Calculated properties

Compound  Symmetry  Functional  Permittivity at 633 nm (ε1)  Permittivity at 633 nm (ε2)
TiSiTe  P4/nmm  r2SCAN+rVV10  9.3  17
Fe$_{2}$MnAl intermetallic  P4/mmm  r2SCAN  -5.0  23
Ca$_{2}$Zn$_{2}$In intermetallic  C2/m  r2SCAN  -8.7  14
Gd$_{2}$RuAl$_{3}$ intermetallic  P6$_{3}$/mmc  r2SCAN  3.1  24
scandium niobium germanide (ScNbGe)  P4/nmm  r2SCAN  4.2  21
SrCa$_{2}$Cu$_{6}$ intermetallic  P6/mmm  r2SCAN  -5.6  9.3
Sr2PtAuIn4  Amm2  r2SCAN  0.15  17
Re3Pd  P63/mmc  r2SCAN  21  35
Ta$_{8}$Nb$_{3}$ intermetallic  C2/m  r2SCAN  -3.6  8.0
YAg3Al  P21/m  r2SCAN  -11  15
TaMnFe$_{4}$ intermetallic  F$\bar{4}$3m  r2SCAN  1.2  33
MoRh5Ga4  P4/mmm  r2SCAN  2.4  22
Ca$_{2}$Pd$_{3}$Al$_{5}$ intermetallic  Ibam  r2SCAN  -10  14
lutetium iridium silicide (Lu$_{2}$Ir$_{3}$Si$_{5}$)  Ibam  r2SCAN  2.7  13
chromium iron boride (CrFeB$_{3}$)  Cmcm  r2SCAN  5.7  23
Sr$_{3}$Au$_{2}$In intermetallic  P4/mmm  r2SCAN  -6.8  7.0
TmPdGa  Pnma  r2SCAN  -6.3  15
LaMgRu intermetallic  P$\bar{6}$2m  r2SCAN  -7.0  29
AgZn4  Immm  r2SCAN  -29  17
titanium vanadium nitride (Ti$_{3}$VN)  Pm$\bar{3}$m  r2SCAN  4.2  18
calcium ruthenium phosphide (CaRu$_{2}$P$_{2}$)  I4/mmm  r2SCAN  6.8  16
YNi5Ge2  Immm  r2SCAN  -7.4  16
hafnium titanium nitride (Hf$_{2}$TiN$_{2}$)  C2/m  r2SCAN  -0.05  18
RhIr$_{2}$Zn$_{3}$Ga$_{3}$ intermetallic  P$\bar{6}$2m  r2SCAN  -1.7  12